Q: What does PET-OMAD-S+D3(BJ) (machine-learned potential) give for tetragonal BST50 (BaSrTi2O6) (#107) (-2% uniaxial strain along [100])?
A: The strain energy is 4.409 meV/atom and the uniaxial normal stress (compression negative) is -5.955 GPa.